Calculated properties

According to HISS, Mn$_2$Co$_3$Tl in Cmmm (remark: doubtful: it relaxed to a cell whose proportions differ from the given one's by over 8%) has an average DOS within approximately ±0.2 eV of the Fermi level of 0.228 states/eV per atom, a spin polarization around the Fermi energy of 7.67 % and a maximum spin magnetic moment on a single atom of 4.327 μ_B.
At the DFT-LDA level, ScZrSiGeAs$_2$ in Pmm2 shows an average DOS within approximately ±0.4 eV of the Fermi level of 0.529 states/eV per atom.
At the r2SCAN meta-GGA level, Ru$_2$Ga$_3$ in I4/mmm (remark: doubtful) shows an average DOS within approximately ±0.2 eV of the Fermi level of 0.338 states/eV per atom.
At the TASK level, BaCaMo2O8 in I-4 (remark: doubtful) shows a hole effective mass m$_h$* harmonically averaged over directions of 2.364 m₀.
According to DFT (PBEsol), PrFe2 in Fd-3m (remark: doubtful) has an a-axis lattice constant of 7.028 Å, a volumetric mass density of 9.668 g/cm^3 and an average nearest-neighbor distance of 2.628 Å.
At the PET-OMat-S+D3(BJ) (machine-learned potential) level, Zn7S2Se2Te3 in R3m shows an elastic modulus C$_{44}$ of 21.65 GPa, a Poisson's ratio (Voigt–Reuss–Hill average) of 0.306, a polycrystalline P-wave velocity of 4.167 km/s, a S-wave velocity of the polycrystalline material of 2.204 km/s and a Θ$_D$ (elastic) of 254.1 K.
According to HSE06 hybrid DFT, ScTaO4 in C2/c (-2.4% biaxial strain in the (001) plane) has an average volume per atom of 11 Å3/atom.
At the PET-OMAD-S (machine-learned potential) level, Cu$_3$AsSe$_4$ in P$\bar{4}$3m shows an average volume per atom of 21 Å3/atom.
At the r2SCAN meta-GGA level, HfTa2W3 in P-3m1 (on the lattice of TiTa2W3) shows a computed E$_{gap}$ of 0.0 eV.
According to optB88-vdW, WTiSi$_3$C$_5$ in P3m1 has a formation energy from the elements of 0.0 eV/atom.
At the vdW-DF-C09 level, TiMoS2Te2 in P-6m2 shows an average DOS within approximately ±0.2 eV of the Fermi level of 0.639 states/eV per atom and a maximum spin magnetic moment on a single atom of 0.000 μ_B.
At the r2SCAN meta-GGA level, In5P3AsSb in Cm (+0.75% biaxial strain in the (001) plane) shows a computed E$_{gap}$ of 0.3 eV.